Calculated properties

Compound	Theory	Remark	Energy required to break the bond at T = 0 K [eV]
gas-phase dissociation SnH2(vinyl) → SnH2 + C2H3	PBE0-D3(BJ)//ωB97X-D3(BJ)	not checked against measurements	2.09
reaction ReOCl2(g) → ReOCl(g) + Cl(g)	PBE0-D3(BJ)//ωB97X-D3(BJ)	not checked against measurements	4.33
reaction Cu(O2CH)2(g) → Cu(O2CH)(g) + O2CH(g)	B2GP-PLYP-D3(BJ)//ωB97X-D3(BJ)	not checked against measurements	3.13
reaction ZrF(OH)3(g) → ZrF(OH)2(g) + OH(g)	PBE0-D3(BJ)//ωB97X-D3(BJ)	not checked against measurements	5.28
reaction PH2Br(g) → PH2(g) + Br(g)	PBE0-D3(BJ)//ωB97X-D3(BJ)	not checked against measurements	2.74
the gas-phase dissociation InH2(NEtMe) → InH(NEtMe) + H	CCSD(T)//ωB97X-D3(BJ)	not checked against measurements	3.05
gas-phase dissociation IrCp(CO) → IrCp + CO	r²SCAN-D4//ωB97X-D3(BJ)	not checked against measurements; a ground state's spin is unsure	3.31
gas-phase dissociation SiMe2Ph → SiMePh + CH3	B2GP-PLYP-D3(BJ)//ωB97X-D3(BJ)	not checked against measurements	2.61